First-principles data

reduced-density amorphous InGaZnO₄ (ρ = 5.24 g cm⁻³), O atom (bonded to 2 Ga and 1 Zn at 1.82 to 1.96 Å), quenched structure 4, no defects; LAK on r²SCAN geometries (remark: such values missed their lab check; a learned potential made the glass); ¹⁷O quadrupole coupling constant (C_Q): 3.93 MHz